DFT results

According to r2SCAN+rVV10, the (010) surface of InSb-IV [Cmcm] (ending in In2Sb2 over InSb) has an outward relaxation of surface In atoms relative to the slab center of -0.34 angstrom and an outward relaxation of surface Sb atoms relative to the slab center of 0.10 angstrom.
According to HSE06, the UH8C14O6 (111) surface [C2/m] (O termination above H, from the bulk band edges) has an ionization potential (IP) of 7.0 eV.